Relaxed structures from a DFT study of Ge on Si's site at the Si core of the 90° Shockley partial in SiC (F-43m)

They can include metastable forms and reference structures, such as a clean host or a free molecule. Learned potentials proposed many of the starting structures, and made any amorphous part.

The defect in the dipole's cell (C288GeSi287, charge +1, net moment 1 μB), relaxed in r2SCAN:
576
Lattice="15.0888 -15.1411 0.0158 16.9147 15.1411 -0.0209 0 0 12.3218" pbc="T T T"
C 12.054 -10.415 0.01
Si 13.836 -9.778 0.009
C 8.442 -7.884 0.016
C 13.823 -7.883 0.007
Si 15.607 -7.254 0.006
C 15.644 -5.363 0.006
C 20.927 -5.38 0.007
Si 22.7 -4.784 0.023
Si 6.596 -4.707 0.01
Si 12.089 -4.718 0.003
Si 17.432 -4.734 0.004
C 22.753 -2.9 0.024
C 27.846 -2.916 0.007
C 6.517 -2.817 0.004
C 12.19 -2.823 0.003
C 17.537 -2.845 0.001
Si 2.874 -2.2 0.008
Si 14.032 -2.2 0.004
C 2.619 -0.31 0.025
C 14.287 -0.314 0.006
Si 0.809 0.323 -0.001
Si 6.036 0.363 0.001
C 16.275 2.212 -0.001
C 27.269 2.157 0.005
C 11.066 2.346 -0.004
Si 18.08 2.843 -0.005
Si 29.043 2.829 -0.007
Si 12.826 2.903 0.001
C 18.152 4.733 0.001
C 23.549 4.681 0.028
C 12.865 4.766 0.006
Si 25.351 5.328 0.004
Si 14.63 5.38 0.003
Si 19.949 5.353 0.005
C 9.34 7.245 -0.002
C 14.636 7.256 0.006
C 19.965 7.251 0.002
Si 11.105 7.855 0.02
Si 16.401 7.888 0
Si 21.754 7.882 0.006
C 11.082 9.716 0.048
C 16.363 9.775 -0.005
C 21.728 9.784 -0.005
Si 12.828 10.357 0.005
Si 18.127 10.407 -0.008
C 18.032 12.298 -0.016
Si 14.471 12.908 -0.018
Si 10.956 0.506 0.117
Si 23.544 2.755 0.065
Si 24.523 -2.323 0.17
C 25.057 -0.499 0.606
Ge 8.812 0.495 1.164
C 26.591 -0.493 1.316
C 13.054 -12.935 1.545
Si 14.814 -12.295 1.549
C 14.739 -10.406 1.548
C 20.032 -10.368 1.531
Si 16.505 -9.77 1.547
C 11.13 -7.887 1.547
C 16.491 -7.884 1.546
C 21.776 -7.879 1.539
Si 12.929 -7.255 1.548
Si 18.261 -7.25 1.544
C 12.965 -5.353 1.548
C 18.292 -5.369 1.544
C 7.548 -5.302 1.547
Si 20.067 -4.752 1.546
Si 9.364 -4.667 1.51
Si 14.772 -4.731 1.547
C 20.149 -2.868 1.54
C 14.877 -2.837 1.549
C 9.4 -2.729 1.453
Si 11.329 -2.158 1.529
Si 16.696 -2.205 1.54
C 22.171 -0.382 1.489
C 16.934 -0.318 1.527
Si 18.762 0.311 1.499
Si 30.174 0.312 1.51
C 3.262 2.229 1.531
C 13.644 2.222 1.543
C 18.959 2.199 1.528
C 8.445 2.378 1.472
Si 20.795 2.804 1.533
Si 4.982 2.907 1.511
Si 15.426 2.853 1.541
Si 10.204 2.965 1.531
C 15.494 4.738 1.543
C 20.845 4.708 1.543
C 26.244 4.665 1.539
C 10.223 4.806 1.54
Si 6.695 5.409 1.509
Si 11.992 5.389 1.546
Si 17.275 5.369 1.541
C 22.666 7.25 1.549
C 17.29 7.259 1.541
Si 13.749 7.876 1.548
Si 19.07 7.889 1.54
C 13.715 9.751 1.549
C 19.04 9.786 1.535
Si 15.463 10.396 1.536
Si 20.819 10.425 1.534
C 15.372 12.281 1.523
Si 17.11 12.929 1.522
C 16.892 14.821 1.516
Si 11.131 -9.806 1.552
Si 23.546 -7.289 1.551
Si 7.544 -7.237 1.559
C 23.542 -5.443 1.559
Si 25.292 -4.836 1.626
C 3.825 -2.816 1.554
Si 21.924 -2.271 1.554
Si 26.966 -2.329 1.554
Si 5.609 -2.157 1.564
C 5.339 -0.264 1.601
C 11.737 -0.296 1.593
Si 3.473 0.345 1.556
Si 13.499 0.334 1.562
Si 26.269 2.726 1.551
Si 22.654 5.326 1.567
C 11.99 7.248 1.557
C 25.263 -2.994 1.715
C 24.384 2.107 1.656
Si 23.92 0.232 1.869
Si 8.594 -2.127 3.039
C 9.106 -0.305 2.982
C 29.28 -0.336 3.009
Si 21.341 0.269 3.019
Si 27.402 0.265 2.962
Si 7.578 2.964 3.023
C 7.578 4.81 3.049
C 15.717 -12.926 3.087
Si 17.463 -12.283 3.089
C 12.051 -10.423 3.088
C 17.396 -10.401 3.086
Si 13.833 -9.783 3.087
Si 19.148 -9.758 3.081
C 8.442 -7.886 3.096
C 13.823 -7.887 3.086
C 19.132 -7.888 3.083
Si 15.607 -7.256 3.085
Si 20.895 -7.27 3.082
Si 10.236 -7.235 3.084
C 15.645 -5.366 3.085
C 20.903 -5.415 3.086
C 10.255 -5.304 3.073
Si 22.669 -4.844 3.093
Si 12.08 -4.707 3.088
Si 17.431 -4.735 3.084
Si 6.651 -4.649 3.093
C 22.676 -3.018 3.09
C 27.849 -2.902 3.102
C 12.16 -2.805 3.097
C 17.534 -2.848 3.081
C 6.647 -2.676 3.092
Si 2.868 -2.202 3.087
Si 14.023 -2.194 3.091
Si 19.326 -2.223 3.078
C 2.632 -0.308 3.084
C 14.292 -0.309 3.11
C 19.545 -0.335 3.057
Si 0.823 0.324 3.069
Si 16.106 0.325 3.085
Si 10.876 0.354 3.112
C 11.012 2.24 3.065
C 16.283 2.212 3.079
C 21.657 2.156 3.096
C 27.244 2.163 3.064
C 5.828 2.345 3.066
Si 18.087 2.842 3.074
Si 29.032 2.819 3.059
Si 12.791 2.86 3.079
C 12.846 4.737 3.085
C 18.158 4.735 3.078
C 23.545 4.68 3.129
Si 25.352 5.325 3.086
Si 9.343 5.408 3.076
Si 14.62 5.366 3.083
Si 19.956 5.357 3.082
C 14.629 7.246 3.086
C 9.338 7.257 3.084
C 19.976 7.263 3.08
Si 11.108 7.851 3.103
Si 16.397 7.883 3.081
Si 21.771 7.901 3.085
C 11.091 9.702 3.13
C 16.36 9.771 3.076
C 21.762 9.826 3.075
Si 12.827 10.36 3.094
Si 18.124 10.405 3.073
C 18.028 12.296 3.063
Si 14.466 12.917 3.055
Si 6.001 0.503 3.184
Si 23.533 2.756 3.185
Si 24.357 -2.347 3.267
C 23.844 -0.513 3.732
Si 8.127 0.519 4.297
C 22.304 -0.502 4.405
C 26.734 -0.38 4.547
C 13.039 -12.939 4.621
Si 14.808 -12.299 4.626
C 14.735 -10.41 4.628
C 20.031 -10.364 4.63
Si 11.149 -9.783 4.629
Si 16.502 -9.773 4.626
C 11.14 -7.875 4.623
C 16.488 -7.887 4.626
C 21.777 -7.876 4.624
Si 12.935 -7.25 4.625
Si 18.258 -7.254 4.623
Si 23.546 -7.279 4.639
Si 7.543 -7.238 4.637
C 12.971 -5.352 4.623
C 18.287 -5.376 4.624
C 23.544 -5.426 4.646
C 7.549 -5.306 4.634
Si 20.06 -4.765 4.624
Si 9.365 -4.675 4.629
Si 14.775 -4.731 4.624
C 20.135 -2.892 4.621
C 3.812 -2.83 4.622
C 14.883 -2.841 4.625
C 9.403 -2.746 4.631
Si 21.907 -2.328 4.612
Si 26.96 -2.272 4.632
Si 5.583 -2.158 4.626
Si 16.698 -2.205 4.622
C 16.935 -0.319 4.621
Si 3.424 0.343 4.636
Si 13.448 0.342 4.65
Si 18.742 0.315 4.603
Si 30.152 0.31 4.568
C 3.257 2.231 4.618
C 13.635 2.223 4.623
C 18.947 2.205 4.617
C 8.436 2.324 4.559
Si 15.425 2.85 4.618
Si 20.775 2.819 4.621
Si 26.339 2.806 4.637
Si 4.979 2.913 4.622
Si 10.196 2.911 4.602
C 15.492 4.736 4.622
C 20.839 4.719 4.627
C 26.279 4.71 4.622
C 10.214 4.771 4.611
Si 22.647 5.338 4.649
Si 6.697 5.409 4.598
Si 11.985 5.375 4.627
Si 17.275 5.366 4.62
C 11.987 7.238 4.639
C 17.289 7.256 4.62
C 22.664 7.257 4.63
Si 13.748 7.869 4.627
Si 19.07 7.885 4.62
C 13.717 9.743 4.628
C 19.038 9.781 4.613
Si 15.463 10.396 4.615
Si 20.816 10.418 4.614
C 15.371 12.286 4.601
Si 17.111 12.931 4.6
C 16.892 14.824 4.581
Si 25.301 -4.824 4.684
C 25.278 -2.973 4.74
Si 11.297 -2.161 4.654
C 5.195 -0.285 4.671
C 11.587 -0.273 4.7
C 24.558 2.141 4.741
Si 24.988 0.259 4.953
C 7.818 -0.289 5.994
Si 21.513 0.26 6.048
Si 8.321 -2.152 6.104
C 19.632 -0.338 6.103
C 29.362 -0.34 6.124
Si 27.567 0.263 6.08
C 21.689 2.157 6.138
C 5.873 2.257 6.147
Si 7.584 2.943 6.111
C 7.577 4.793 6.132
C 18.033 12.299 6.144
Si 14.471 12.907 6.142
C 15.71 -12.927 6.168
Si 17.457 -12.282 6.171
C 12.054 -10.415 6.17
C 17.395 -10.397 6.167
Si 13.836 -9.779 6.17
Si 19.146 -9.74 6.163
C 8.443 -7.884 6.178
C 13.823 -7.883 6.167
C 19.137 -7.869 6.164
Si 15.607 -7.254 6.167
Si 20.905 -7.25 6.164
Si 10.241 -7.246 6.166
C 15.644 -5.363 6.167
C 20.927 -5.379 6.168
C 10.273 -5.333 6.155
Si 22.7 -4.784 6.184
Si 6.6 -4.703 6.173
Si 12.09 -4.72 6.164
Si 17.432 -4.734 6.164
C 22.753 -2.9 6.185
C 27.846 -2.916 6.168
C 6.526 -2.807 6.167
C 12.193 -2.825 6.164
C 17.537 -2.845 6.162
Si 2.877 -2.2 6.17
Si 14.034 -2.2 6.165
Si 19.337 -2.22 6.153
C 2.628 -0.309 6.182
C 14.293 -0.315 6.168
Si 0.811 0.324 6.158
Si 16.095 0.324 6.154
Si 6.044 0.368 6.188
C 16.276 2.212 6.16
C 27.269 2.157 6.165
C 11.066 2.346 6.156
Si 18.08 2.843 6.156
Si 23.544 2.755 6.226
Si 29.043 2.829 6.153
Si 12.826 2.902 6.162
C 18.152 4.734 6.162
C 23.549 4.681 6.189
C 12.865 4.765 6.167
Si 25.351 5.328 6.165
Si 9.343 5.392 6.151
Si 14.63 5.38 6.164
Si 19.95 5.354 6.166
C 9.339 7.244 6.159
C 14.636 7.256 6.167
C 19.966 7.253 6.163
Si 11.104 7.855 6.181
Si 16.401 7.888 6.161
Si 21.755 7.884 6.168
C 11.081 9.716 6.208
C 16.364 9.775 6.156
C 21.731 9.788 6.157
Si 12.828 10.356 6.166
Si 18.128 10.408 6.153
Si 24.523 -2.323 6.331
Si 10.928 0.504 6.286
C 25.057 -0.5 6.767
Si 8.801 0.511 7.344
C 26.591 -0.493 7.476
C 9.409 -2.737 7.615
C 8.448 2.319 7.632
C 13.053 -12.936 7.706
Si 14.813 -12.295 7.709
C 14.738 -10.406 7.708
C 20.03 -10.365 7.692
Si 11.131 -9.807 7.713
Si 16.504 -9.77 7.708
C 11.131 -7.889 7.709
C 16.491 -7.884 7.706
C 21.775 -7.88 7.7
Si 12.93 -7.256 7.709
Si 23.546 -7.29 7.712
Si 7.544 -7.236 7.72
Si 18.261 -7.249 7.705
C 12.966 -5.354 7.71
C 18.292 -5.368 7.705
C 23.542 -5.444 7.721
C 7.55 -5.301 7.709
Si 20.066 -4.751 7.707
Si 9.367 -4.67 7.672
Si 14.772 -4.731 7.708
C 20.149 -2.868 7.701
C 3.824 -2.816 7.715
C 14.878 -2.838 7.71
Si 21.924 -2.271 7.715
Si 26.965 -2.329 7.715
Si 5.607 -2.151 7.728
Si 11.333 -2.158 7.689
Si 16.697 -2.205 7.701
C 22.171 -0.381 7.65
C 11.741 -0.298 7.749
C 16.936 -0.318 7.688
Si 3.472 0.345 7.721
Si 13.499 0.334 7.718
Si 18.762 0.312 7.66
Si 30.174 0.312 7.669
C 3.259 2.229 7.693
C 13.644 2.221 7.703
C 18.959 2.199 7.689
Si 26.269 2.726 7.712
Si 20.795 2.804 7.694
Si 4.977 2.91 7.677
Si 15.426 2.852 7.702
Si 10.201 2.952 7.691
C 15.494 4.737 7.704
C 20.846 4.709 7.704
C 26.244 4.665 7.7
C 10.218 4.796 7.701
Si 22.654 5.326 7.728
Si 6.694 5.407 7.671
Si 11.989 5.384 7.707
Si 17.275 5.369 7.702
C 11.988 7.244 7.718
C 17.29 7.259 7.702
C 22.667 7.251 7.71
Si 13.748 7.874 7.708
Si 19.071 7.889 7.701
C 13.714 9.75 7.709
C 19.041 9.786 7.696
Si 15.463 10.395 7.697
Si 20.82 10.426 7.696
C 15.372 12.281 7.684
Si 17.11 12.929 7.682
C 16.892 14.821 7.674
Si 25.292 -4.836 7.787
C 5.327 -0.262 7.769
C 24.384 2.107 7.817
C 25.263 -2.994 7.876
Si 23.92 0.232 8.03
C 9.097 -0.28 9.062
Si 27.402 0.264 9.123
C 15.714 -12.926 9.248
C 12.051 -10.423 9.249
C 17.394 -10.401 9.247
Si 13.833 -9.783 9.248
Si 19.147 -9.757 9.242
C 13.823 -7.888 9.248
C 19.131 -7.887 9.244
Si 15.607 -7.256 9.247
Si 20.894 -7.269 9.242
Si 10.237 -7.236 9.245
C 15.645 -5.366 9.246
C 20.903 -5.414 9.246
C 10.257 -5.307 9.233
Si 12.081 -4.708 9.248
Si 17.431 -4.735 9.245
C 17.534 -2.847 9.242
Si 2.864 -2.202 9.247
Si 19.326 -2.223 9.239
Si 8.597 -2.114 9.186
C 2.621 -0.309 9.243
C 19.545 -0.335 9.218
C 29.281 -0.336 9.17
Si 0.819 0.324 9.229
Si 16.105 0.325 9.245
Si 21.341 0.269 9.18
C 11.014 2.239 9.224
C 16.283 2.212 9.239
C 27.244 2.163 9.225
C 5.821 2.351 9.226
Si 18.087 2.841 9.234
Si 29.032 2.818 9.22
Si 12.791 2.859 9.239
Si 7.575 2.954 9.181
C 12.845 4.736 9.246
C 18.158 4.735 9.239
C 7.578 4.803 9.206
Si 25.352 5.325 9.247
Si 9.342 5.404 9.237
Si 14.619 5.365 9.244
Si 19.956 5.357 9.243
C 14.628 7.245 9.246
C 9.338 7.254 9.244
C 19.976 7.263 9.241
Si 16.396 7.882 9.242
Si 21.771 7.901 9.246
C 16.359 9.77 9.237
C 21.762 9.827 9.236
Si 18.123 10.404 9.234
C 18.025 12.294 9.224
Si 14.466 12.916 9.216
Si 17.46 -12.283 9.251
C 8.442 -7.887 9.257
Si 22.669 -4.844 9.253
Si 6.651 -4.645 9.254
C 22.676 -3.018 9.25
C 27.849 -2.903 9.263
C 12.162 -2.806 9.257
C 6.646 -2.671 9.251
Si 14.024 -2.194 9.252
C 14.291 -0.309 9.269
Si 10.867 0.353 9.255
C 21.658 2.156 9.257
Si 23.533 2.756 9.346
C 23.546 4.68 9.289
Si 11.107 7.85 9.264
C 11.091 9.7 9.291
Si 12.827 10.359 9.255
Si 24.357 -2.347 9.428
Si 5.997 0.504 9.358
C 23.844 -0.513 9.893
Si 8.104 0.514 10.397
C 22.304 -0.502 10.566
C 26.735 -0.38 10.708
Si 30.152 0.309 10.73
C 8.435 2.318 10.716
C 16.89 14.823 10.742
C 13.039 -12.939 10.782
Si 14.807 -12.3 10.787
C 14.734 -10.41 10.789
C 20.029 -10.363 10.791
Si 11.149 -9.783 10.79
Si 16.502 -9.773 10.788
C 11.14 -7.874 10.785
C 16.488 -7.887 10.787
C 21.776 -7.875 10.782
Si 12.935 -7.25 10.787
Si 18.258 -7.254 10.784
Si 23.546 -7.279 10.799
Si 7.543 -7.238 10.797
C 12.97 -5.352 10.784
C 18.287 -5.376 10.786
C 23.544 -5.427 10.806
C 7.549 -5.305 10.793
Si 20.06 -4.765 10.785
Si 25.301 -4.824 10.845
Si 9.364 -4.673 10.784
Si 14.775 -4.731 10.786
C 20.135 -2.892 10.782
C 3.807 -2.833 10.782
C 14.882 -2.84 10.786
C 9.402 -2.742 10.78
Si 21.907 -2.328 10.773
Si 26.96 -2.272 10.793
Si 5.574 -2.154 10.786
Si 11.294 -2.162 10.812
Si 16.697 -2.205 10.783
C 5.163 -0.285 10.828
C 16.934 -0.319 10.782
Si 3.412 0.339 10.797
Si 13.446 0.343 10.806
Si 18.741 0.315 10.764
C 3.253 2.23 10.779
C 13.634 2.223 10.783
C 18.947 2.205 10.778
Si 15.424 2.849 10.779
Si 20.775 2.819 10.782
Si 26.339 2.806 10.798
Si 4.975 2.913 10.779
Si 10.192 2.907 10.76
C 15.492 4.735 10.783
C 20.838 4.719 10.788
C 26.279 4.71 10.782
C 10.214 4.768 10.772
Si 22.647 5.338 10.81
Si 6.695 5.409 10.755
Si 11.983 5.374 10.788
Si 17.275 5.365 10.78
C 11.986 7.237 10.8
C 17.289 7.255 10.781
C 22.663 7.256 10.791
Si 13.747 7.869 10.788
Si 19.069 7.884 10.781
C 13.716 9.742 10.789
C 19.036 9.779 10.774
Si 15.462 10.396 10.776
Si 20.814 10.417 10.774
C 15.37 12.286 10.762
Si 17.109 12.93 10.761
C 25.278 -2.973 10.901
C 11.579 -0.274 10.85
C 24.558 2.141 10.902
Si 24.989 0.259 11.114
C 7.787 -0.323 12.072
Si 8.31 -2.161 12.246
Si 21.513 0.26 12.209
Si 27.567 0.263 12.242
C 15.71 -12.927 12.33
Si 17.456 -12.282 12.331
C 17.395 -10.397 12.329
Si 19.146 -9.741 12.324
C 19.137 -7.869 12.325
Si 20.906 -7.251 12.324
Si 10.24 -7.244 12.326
C 10.27 -5.329 12.314
Si 19.337 -2.221 12.314
C 19.632 -0.338 12.264
C 29.363 -0.339 12.286
Si 16.093 0.324 12.315
C 21.689 2.157 12.299
C 5.873 2.255 12.302
Si 7.58 2.951 12.263
C 7.575 4.8 12.287
Si 9.343 5.394 12.31
